* bare alpha-quartz SiO2 (0001) with bridging-oxygen (siloxane) termination, reaction ZrCp(NMe2)3 → Zr(C5H5)(NMe2)2* + NMe2* (dissociative adsorption), calculated in a cell of 1.44 square nanometers: r²SCAN+rVV10 (remark: not checked against measurements) adsorption energy before reaction (negative if bound) -0.67 eV
* Si(100)-2×1 with the dangling bond of every dimer atom saturated by one Cl, etch step (*Si)2(*SiCl)SnCl + Cl2(g) → (*Si)2SnCl2 + *SiCl2 (Cl2 breaking the Sn-Si dimer bond; Sn in place of the reacting Si atom), computational cell spanning 1.18 nm² in the surface plane: r²SCAN+rVV10 (remark: not checked against measurements) adsorption energy before reaction (negative if bound) -0.25 eV, reaction energy (from the separated reactants to the product, at the best site found) -2.03 eV
* Ge(100) 2×1 with both atoms of every dimer bearing one H, etch step (*Ge)2(*GeH)GeI + I(g) → (*Ge)(*GeH)GeI2 + *Ge• (I• breaking the Ge-Ge back bond), simulation cell with a 1.28 nm² cross-section parallel to the surface: r²SCAN+rVV10 (remark: not checked against measurements; without the halogen atom's spin-orbit coupling) adsorption energy before reaction (negative if bound) -0.64 eV
* F/NH-terminated β-Si3N4(0001) (6.0 F/nm², 6.0 NH/nm²), ligand transfer F* + Si(CH3)3(NMe2) → NMe2* + SiF(CH3)3, which hands NMe2 to a top Si atom (originally bonded to 3 N and 1 F), simulation cell with a 1.50 nm² cross-section parallel to the surface: rev-vdW-DF2//r²SCAN+rVV10 (remark: not checked against measurements) adsorption energy before reaction (negative if bound) -0.43 eV, reaction energy (from the separated reactants to the separated products) -0.10 eV, reaction energy (from the separated reactants to the adsorbed products, before desorption) -0.52 eV, desorption energy of the gaseous product 0.42 eV